Computed values

We ran HSE06-D3(BJ)//r2SCAN+rVV10 on the reaction Cl* + MoF6 → F* + MoF5Cl on Cl-terminated monoclinic HfO2(-111) (2.3 terminal and 6.9 bridging Cl nm⁻²) (simulation cell cross-section 1.31 nm²) (remark: not checked against measurements; includes the strain of a crowded layer) and found that its energy change of reaction from isolated reactants to adsorbed products is -0.35 eV, its overall energy change of reaction from isolated reactants to isolated products is 0.16 eV and its product desorption energy is 0.51 eV.